First-principles data

With r²SCAN+rVV10, we obtain for a surface Co atom (bonded to 9 Co, and to O of the adsorbate; 0.1 Å above the adsorbate-free surface's top heavy atom) beside intact adsorbed H2O on clean Co(0001) surface (surface coverage 1.19 nm⁻²) a shortest Co–Co bond length of 2.48 Å, a d_max(Co–Co) of 2.49 Å and a surface–adsorbate Co–O bond length of 2.17 Å.